Crystal  Case  Method  sum of B atomic spin populations [electrons]  sum of Ni atomic spin populations [electrons]  sum of Si atomic spin populations [electrons]
Si  Ni-B pair (Niᵢ–B_Si), Q = 0, S = 1/2, point group ~Cs  HSE06  0.05  0.81  0.14